Simulation summary

Formula & Space group & Case & experiment & Functional & Remark & Magnetic moment per atom [μB per atom] \\
\hline
Pd1 Si1 V1 & Pnma & - & - & DFT (LDA) & - & 0.09 \\
Pt3 V1 & Pm-3m & - & saturation moment per atom 0.0253 μB (Cu3Au type, atomically ordered) & PBEsol+SOC & - & 0.32 \\
Au4 Co1 Ga1 & Cmmm & - & - & HSE12 & - & 0.34 \\
Fe3 In1 & P63/mmc & up-up-down magnetic order & - & LDA (VWN) & - & 0.34 \\
Mn5 P3 & I4/mcm & - & - & DFT-PBEsol & - & 0.94 \\
nickel oxide & Pm-3m & - & - & DFT (LDA) & not the ground state & 0.96 \\
Cs2 F5 O1 Rb1 V1 & I4mm & - & - & DFT (r2SCAN) & - & 0.10 \\
Au3 Co3 Sn2 & Pm & uniaxial strain ε = -2% along [010] & - & DFT-PBEsol & - & 0.00 \\
Eu1 Ni4 Sb2 & R-3m & - & - & hybrid DFT (HSE06) & - & 1.22 \\
NbFe3 & Pm-3m & - & - & DFT (r2SCAN) & - & 1.20 \\
Pd9 Re2 Zr1 & P4/mmm & - & - & DFT (r2SCAN) & - & 0.53 \\
Fe1 Mo1 Sc1 & Imma & - & - & optPBE-vdW & - & 0.23 \\
Ba2 La1 O6 Ru1 & P-1 & - & - & vdW-DF-cx & - & 0.30 \\
Cu3 Ti2 & I4/mmm & shear strain of +1.5% between the [001] and [100] directions & - & hybrid DFT (HSE06) & - & 0.31 \\
Co3 W1 & R-3m & - & - & DFT (r2SCAN) & - & 0.36 \\
Ti & Pm-3n & - & - & rev-vdW-DF2 & - & 0.34 \\